Simulation summary

- KNaTaNbO6 (space group F-43m): SevenNet-l3i5+D3(BJ) (machine-learned potential) energy of mixing ΔE_mix (reference states: K2TaNbO6 and Na2TaNbO6, both in space group Fm-3m) 1.399 meV/atom